{"compound": "copper gallium phosphide (Cu17GaP9)", "space_group": "No. 119", "method": "DFT-r2SCAN", "bulk modulus [GPa]": 126}
{"compound": "ordered Hf1.5Zr0.5N", "space_group": "No. 12", "method": "DFT-r2SCAN", "density [g/cm³]": 11.52, "energy above competing phases [meV/atom]": 9, "cohesive energy [eV/atom]": 7.08, "states at Fermi level [per eV per atom]": 0.73}
{"compound": "calcium lead sulfide (Ca3PbS4)", "space_group": "No. 65", "method": "r²SCAN+rVV10", "net magnetic moment [μB per atom]": 0.00}
{"compound": "Ge5As4", "space_group": "No. 62", "method": "DFT-r2SCAN", "net magnetic moment [μB per atom]": 0.00}
{"compound": "OsSeS(10-14) surface", "space_group": "No. 146", "method": "DFT-r2SCAN", "surface energy [J/m²]": 1.56}
{"compound": "beryllium zinc phosphide (BeZnP4)", "space_group": "No. 76", "method": "DFT-r2SCAN", "net magnetic moment [μB per atom]": 0.00}
{"compound": "LiSr2(SO4)2(OH)", "space_group": "No. 144", "method": "PBEsol, with faces that a learned potential relaxed and DFT didn't", "formation energy of a 5 nm particle, from slabs that a learned potential relaxed and DFT didn't [eV per atom]": -2.083}
{"compound": "Na2Al2Si2Te2Se5S", "space_group": "No. 2", "method": "DFT-HSE06", "computed band gap [eV]": 2.32}
{"compound": "beryllium tin fluoride (BeSnF4)", "space_group": "No. 8", "method": "r²SCAN+rVV10", "density [g/cm³]": 4.07, "cohesive energy [eV/atom]": 4.78}
{"compound": "lanthanum copper germanide (La2Cu2Ge3)", "space_group": "No. 63", "method": "DFT-r2SCAN", "formation energy [eV per atom]": -0.68}
{"compound": "Cs16Li16Co7O28(CO4)", "space_group": "No. 1", "method": "r²SCAN+U", "formation energy [eV per atom]": -1.63}
{"compound": "La2NpO6", "space_group": "Fddd", "method": "DFT-r2SCAN", "net magnetic moment [μB per atom]": 0.00}